HSE06 ΔSCF on r2SCAN+rVV10 geometries predicts that a Zn atom (in C2H5OZn; bonded to O, and to 2 O of the surface) of the adsorbed product of the step O-ZnEt* + H2O2 → O-Zn(OEt)* + H2O (earlier: ZnEt2 binds at O-H and loses Et as C2H6) on hydroxylated w-ZnO(0001) with a bridging OH coverage of 5.6 nm⁻² (coverage 0.92 per nm²) (remark: its lab check passed, but had no case like this; the slab has an unscreened polarization field; the slab's own field lowers the top's lines by roughly 0.2 eV against the substrate's; its calibration, in a metal, may not carry over; the product may have lower forms) has an E_B(Zn 2p3/2) (adsorbate-free surface E_vac = 0, calibrated to one experimental line) of 1024.54 eV.